Calculated properties

r2SCAN+U+rVV10 predicts that TlPb2MnCl8 (P2/m) has a formation energy of -1.2 eV per atom.
r2SCAN+rVV10 gives MnSbTe (P3m1, no. 156) a formation energy of -0.2 eV per atom.
r2SCAN meta-GGA predicts that NaSrZnF6 (P312, no. 149) has a formation energy of -2.9 eV per atom.
r2SCAN meta-GGA predicts that NASICON-type PbTi4(PO4)6 has a formation energy of -2.7 eV per atom.
r2SCAN meta-GGA gives Rh4InSn6 (I-42m, no. 121) a formation energy of -0.4 eV per atom.
r2SCAN+U gives SrLaNiO4 (Cmcm, no. 63) a formation energy of -2.7 eV per atom.
r2SCAN meta-GGA gives Sr2Rh3PdAs4 (P-4m2, no. 115) a formation energy of -0.8 eV per atom.
r2SCAN+U gives MnInCrO4 (Imma, no. 74) a formation energy of -2.1 eV per atom.
r2SCAN meta-GGA predicts that LaNiRhSn2 (P4/nmm) has a formation energy of -0.7 eV per atom.
r2SCAN meta-GGA gives Cr5Ir6Si (Immm, no. 71) a formation energy of -0.4 eV per atom.
r2SCAN meta-GGA gives Sc6NiRh2 (Fmmm, no. 69) a formation energy of -0.5 eV per atom.
r2SCAN+rVV10 gives CrPuO6 (C2) a formation energy of -2.2 eV per atom.
r2SCAN meta-GGA predicts that AuSn3 (I-42m, no. 121) has a formation energy of 0.0 eV per atom.
r2SCAN+rVV10 predicts that C20H19NO4S (P1, no. 1) has a formation energy of -0.2 eV per atom.
r2SCAN+rVV10 predicts that C10H13NO3 (P-1) has a formation energy of -0.3 eV per atom.
r2SCAN meta-GGA predicts that Li5TaO5 (C2/c, no. 15) has a formation energy of -2.5 eV per atom.
r2SCAN+rVV10 gives KHg2AlS4 (I222, no. 23) a formation energy of -0.9 eV per atom.
r2SCAN+rVV10 gives BaRhBiSb (P4/nmm) a formation energy of -0.8 eV per atom.
r2SCAN meta-GGA gives Hg2As2O7 (P-1, no. 2) a formation energy of -1.0 eV per atom.
r2SCAN meta-GGA gives AgSnGeO5 (C2/c, no. 15) a formation energy of -1.4 eV per atom.
r2SCAN meta-GGA gives BaSr2Al (P4/mmm) a formation energy of -0.1 eV per atom.
r2SCAN meta-GGA gives Rh3CuIn4 (I4/mmm, no. 139) a formation energy of -0.4 eV per atom.
r2SCAN+U predicts that Li3Ni2PdO6 (C2/m) has a formation energy of -1.5 eV per atom.
r2SCAN meta-GGA predicts that SrZrRh2 (P4/mmm, no. 123) has a formation energy of -0.6 eV per atom.